r2SCAN ΔSCF on r2SCAN+rVV10 geometries gives a P atom (in a molecule with no bond to the surface; bonded to 3 C) of intact adsorbed PEt3 on α-cristobalite SiO2(101) surface with 4.9 single silanol groups per nm² (adsorbed at a surface density of 0.61 × 10¹⁴ per cm²) (remark: its lab check passed, but had no case like this) a P 2p3/2 core-level binding energy (CLBE, from the surface's pre-adsorption vacuum level, aligned to one measured peak) of 135.60 eV.
r2SCAN ΔSCF on HSE06 geometries gives an added P atom (bonded to 2 O at 1.61 to 1.62 Å and 1 Si at 2.34 Å; 1.5 Å into the amorphous SiO2 from the interface) at a Si dangling bond (backed by two O and one Si) with P in place of the Si (charge 0; 1.5 Å into the amorphous SiO2 from the interface) in a stack of SiO2/Si(110) interface (remark: atoms' shifts narrowly missed their lab check; one small model of the interface) a P 2p3/2 BE (vs. Si VBM, calibrated to one measured peak) of 131.12 eV.